Simulation summary

r²SCAN+rVV10 run on ZnCdAgTe3 (P-3m1), (10-13) slab (remark: perhaps lowered by a distortion) finished: specific surface energy = 0.31 J m⁻²
DFT-r2SCAN run on ZnCoTaMg (F-43m), (311) slab, spin polarization neglected (remark: perhaps lowered by a distortion) finished: specific surface energy = 1.63 J m⁻²
r²SCAN+rVV10 run on SnS (P213), (310) surface finished: specific surface energy = 0.44 J m⁻²
DFT-r2SCAN run on Ir2ZrAl (P4/mmm), (101) surface finished: specific surface energy = 2.01 J m⁻²